Calculated properties

hexagonal cesium vanadium trichloride, (112̄0) surface, 10.8 Å film
functional: r²SCAN+rVV10
remark: not the ground state
net magnetization: 0.60 μ_B/atom

CaPb₄S₅ (I4/m, no. 87), neutral missing S atom (next to 1 Ca and 5 Pb), 30-atom cell, from the pure elements
functional: r²SCAN+rVV10
formation enthalpy: 2.97 eV

GaB₂P₂Sb (P3m1, no. 156), (112̄0) surface, 3.6 Å film
functional: HLE16
E_vac − E_VBM: 6.54 eV

GaAl₄N₅ (Cm, no. 8), neutral missing N atom (site 2 of 5), 50-atom cell, from the pure elements
functional: MACE-MPA-0 (machine-learned potential)
formation enthalpy: 4.02 eV

Pt5PdZn2 (Pbam), Cd substituting for Zn, 1 in 8
functional: r2SCAN meta-GGA
lattice constant a: 5.515 angstrom
cell parameter along the b axis: 11.05 angstrom
c-axis length: 3.912 angstrom
average of the 12 shortest interatomic distances from the doping site: 2.810 angstrom
change in average atomic volume: 1.145 %

TiTa₂Mo (Immm, no. 71)
functional: PET-MAD-S 1.6 (machine-learned potential)
bulk modulus K: 157 GPa

Ti₂Pt₂Se₇Te (Pm, no. 6), Fe on the Pt site (next to 5 Se and 1 Te), 1 in 4
functional: r2SCAN meta-GGA
DOS within ~0.4 eV of EF: 0.375 states/eV per atom
spin polarization near the Fermi level: -5.31 %
net spin magnetization integrated over the cell: 1.931 μB
largest local spin magnetic moment μ_spin: 2.155 μB

Ir4RhAl5 (P4/mmm), (110) surface, 4.2 Å film
functional: r2SCAN meta-GGA
DOS within ~0.2 eV of EF: 0.637 states/eV per atom

YMnSiN, (100) slab, about 7 Å thick (on the ordered crystal's own axes), with Co for the outermost Mn
functional: r2SCAN meta-GGA
net magnetization: 0.36 μ_B/atom

tetragonal cesium strontium chloride, Se on the Cl site (2-fold site), 1 in 18
functional: M05-2X
calculated ε(lowest unoccupied) − ε(highest occupied): 4.468 eV
net spin magnetization integrated over the cell: 1 μB

yttrium bromide (YBr₃) (R3̄, no. 148)
functional: r²SCAN+D3(BJ)-ATM
hole effective mass mh* harmonically averaged over directions: 1.203 mₑ

CaIn₂Ir₄Sn₄ (I4̄2m, no. 121), (001) surface, 14.5 Å film
functional: r2SCAN meta-GGA
DOS within ~0.2 eV of EF: 0.426 states/eV per atom

Y₅CS₅ (C2/m, no. 12)
functional: HSE12
calculated band-gap energy: 0.00 eV

Mg₂AgGa₈ (Cmmm, no. 65), Al on the Ga site (site 3 of 3), 1 in 24
functional: DFT (PBEsol)
DOS within ~0.4 eV of EF: 0.357 states/eV per atom

Cu₄ZnAl (C2/m, no. 12), (010) surface, 3.5 Å film
functional: DFT-LDA
remark: doubtful: it includes the strain energy of another functional's geometry
surface energy: 2.16 J/m^2

HfNbTa₆C₄ (Cm, no. 8)
functional: rev-vdW-DF2
remark: doubtful: it includes the strain energy of another functional's geometry
ΔE_mix vs. C2/m NbTa₃C₂ and C2/m HfTa₃C₂: -6.656 meV per atom